Formula	Case	Theory	Remark	Overall reaction energy per atom removed [eV]
F-terminated α-Al2O3(0001) (15.3 F/nm²)	reaction Al* + 3 F* + HBr(g) → Al vacancy + AlF2Br(g) + HF(g) at a top Al atom (originally bonded to 3 O and 3 F), simulation cell with a 1.37 nm² cross-section parallel to the surface	ωB97M-V//r2SCAN+rVV10	r2SCAN+rVV10 missed its lab check on which materials etch	4.88